Calculated properties

NbTaP4 [Cm] / TPSS / calculated gap between the highest occupied and lowest unoccupied levels: 0.000 eV
NaRbH2O2 [Pm], nitrogen on the oxygen site (NO) (6-fold site), 1/12 substitution / DFT (r2SCAN) / calculated gap between the highest occupied and lowest unoccupied levels: 1.802 eV